First-principles data

According to DFT (PBE), SnO2 in P3221 has an energy difference ΔE with respect to the P6222 phase of -70.80 meV atom⁻¹. At the TASK level, CaHgSnSe3 in P-6 shows a direction-averaged hole mass m_h (harmonic mean) of 0.919 m_e. At the DFT-LDA level, SnZrSe₄ in Cmmm shows a D(E) averaged from about 0.2 eV below to about 0.2 eV above E_F of 0.213 states/eV per atom. According to PBE+D3(BJ), W₃TaSe₈ in Pmm2 (biaxial ε_∥ = -1.5%, (010) plane) has a strain energy of 6.791 meV atom⁻¹ and a mean in-plane stress σ_∥ (positive = tensile) of -3.609 GPa. According to WC, VNbTa in Imma (remark: doubtful: it includes the strain energy of another functional's geometry) has a heat of formation of 0.04 eV atom⁻¹. According to DFT (r2SCAN), cubic perovskite MoPbO₃ (at p = 2 GPa) has an atomic volume of 12.5 Å3/atom. At the rev-vdW-DF2 level, W₄SeTe₇ in P3m1 (biaxial ε_∥ = +1%, (0001) plane) shows a lattice parameter a of 3.541 Å, a c of 27.84 Å, a density of 9.381 g/cm^3, a ⟨d_NN⟩ of 2.713 Å, a shortest Te–X distance (X in the first shell) of 2.737 Å and a longest center-to-vertex distance in the Te coordination polyhedron of 2.745 Å. At the HSE03 level, HfCeO₄ in C2/c shows a calculated E_g^dir of 3.365 eV. According to revTPSS, VMoN2 in P-3m1 (+2.4% biaxial strain in the (0001) plane, other dimensions held) has a calculated band gap of 0.00 eV. According to DFT (PBE), AgRbBr₂ in P3̄m1 has a direction-averaged hole mass m_h (harmonic mean) of 1.243 m_e. According to rev-vdW-DF2, SiSeH2 in P4/mmm has a heat of formation of 0.25 eV atom⁻¹. According to RPBE+U, ZnCdSSe in P3m1 (remark: without LO-TO splitting) has a highest-frequency Γ mode without LO–TO splitting of 252 cm-1.